r2SCAN run on Au2Se in Pn-3m finished: incompressibility = 64 GPa